CaMnPtGe<sub>2</sub> (No. 119) by r2SCAN -> average atomic basin volume of calcium from Bader analysis 13.5 Å3, average atomic basin volume of manganese from Bader analysis 13.1 Å3, average atomic basin volume of platinum from Bader analysis 24.2 Å3, average atomic basin volume of germanium from Bader analysis 20.6 Å3
Mg<sub>2</sub>Rh<sub>5</sub>Si<sub>2</sub>As (No. 127) by r2SCAN -> average atomic basin volume of magnesium from Bader analysis 5.7 Å3, average atomic basin volume of rhodium from Bader analysis 19.6 Å3, average atomic basin volume of silicon from Bader analysis 10.5 Å3, average atomic basin volume of arsenic from Bader analysis 16.5 Å3
Y3RuSi3 (C2/m) by r2SCAN -> average atomic basin volume of yttrium from Bader analysis 16.4 Å3, average atomic basin volume of ruthenium from Bader analysis 22.0 Å3, average atomic basin volume of silicon from Bader analysis 23.7 Å3
orthorhombic Gd<sub>2</sub>TiO<sub>5</sub> by r2SCAN -> average atomic basin volume of gadolinium from Bader analysis 14.6 Å3, average atomic basin volume of titanium from Bader analysis 7.3 Å3, average atomic basin volume of oxygen from Bader analysis 14.2 Å3
AgNbS<sub>3</sub> (No. 63) by r2SCAN -> average atomic basin volume of silver from Bader analysis 20.3 Å3, average atomic basin volume of niobium from Bader analysis 11.7 Å3, average atomic basin volume of sulfur from Bader analysis 20.5 Å3
RbSe<sub>2</sub>IO<sub>8</sub> (No. 12) by r2SCAN -> average atomic basin volume of rubidium from Bader analysis 27.1 Å3, average atomic basin volume of selenium from Bader analysis 8.4 Å3, average atomic basin volume of iodine from Bader analysis 22.9 Å3, average atomic basin volume of oxygen from Bader analysis 16.8 Å3
Fe8Ni (I4/mmm) by r2SCAN -> average atomic basin volume of iron from Bader analysis 11.5 Å3, average atomic basin volume of nickel from Bader analysis 12.4 Å3
double perovskite barium magnesium rhenium oxide by r2SCAN -> average atomic basin volume of barium from Bader analysis 20.9 Å3, average atomic basin volume of magnesium from Bader analysis 4.7 Å3, average atomic basin volume of rhenium from Bader analysis 9.2 Å3, average atomic basin volume of oxygen from Bader analysis 12.7 Å3
MnSb<sub>2</sub>F<sub>12</sub> (No. 2) by r²SCAN+U+rVV10 -> average atomic basin volume of manganese from Bader analysis 9.9 Å3, average atomic basin volume of antimony from Bader analysis 8.3 Å3, average atomic basin volume of fluorine from Bader analysis 14.5 Å3
MnNi<sub>3</sub>Pt<sub>12</sub> (No. 123) by r2SCAN -> average atomic basin volume of manganese from Bader analysis 9.4 Å3, average atomic basin volume of nickel from Bader analysis 9.9 Å3, average atomic basin volume of platinum from Bader analysis 16.0 Å3
chromium metaphosphate (No. 14) by r²SCAN+U -> average atomic basin volume of chromium from Bader analysis 7.5 Å3, average atomic basin volume of phosphorus from Bader analysis 2.9 Å3, average atomic basin volume of oxygen from Bader analysis 16.3 Å3
MgPtAsO6 (P-31c, No. 163) by r2SCAN -> average atomic basin volume of magnesium from Bader analysis 4.9 Å3, average atomic basin volume of platinum from Bader analysis 11.9 Å3, average atomic basin volume of arsenic from Bader analysis 5.9 Å3, average atomic basin volume of oxygen from Bader analysis 12.0 Å3
Sr<sub>2</sub>Ca<sub>2</sub>Zn<sub>3</sub> (No. 166) by r2SCAN -> average atomic basin volume of strontium from Bader analysis 26.6 Å3, average atomic basin volume of calcium from Bader analysis 17.0 Å3, average atomic basin volume of zinc from Bader analysis 42.4 Å3
BaPdSb (No. 109) by r²SCAN+rVV10 -> average atomic basin volume of barium from Bader analysis 27.3 Å3, average atomic basin volume of palladium from Bader analysis 27.1 Å3, average atomic basin volume of antimony from Bader analysis 33.1 Å3
Ca<sub>3</sub>MgU<sub>2</sub>N<sub>6</sub> (No. 12) by r2SCAN -> average atomic basin volume of calcium from Bader analysis 12.1 Å3, average atomic basin volume of magnesium from Bader analysis 5.5 Å3, average atomic basin volume of uranium from Bader analysis 16.2 Å3, average atomic basin volume of nitrogen from Bader analysis 16.2 Å3
IrO2 (P42/mnm) by r2SCAN -> average atomic basin volume of iridium from Bader analysis 12.1 Å3, average atomic basin volume of oxygen from Bader analysis 9.9 Å3